PBE gives AlNbO4 [Cmmm, orthorhombic] ([001] axis strained uniaxially by +2%) a lowest zone-centre optic mode frequency (negative when imaginary) of -126.6 cm-1. PBE gives La3TiAl2O9 [P4/mmm, tetragonal] a length of lattice vector a of 3.865 Å, a c-axis lattice parameter of 11.60 Å, a theoretical density of 6.350 g/cm³, an average nearest-neighbor distance ⟨d_NN⟩ of 2.070 Å, a minimum first-shell coordination distance d_min of La of 2.703 Å and a distance from La to its farthest first-shell neighbor of 2.789 Å.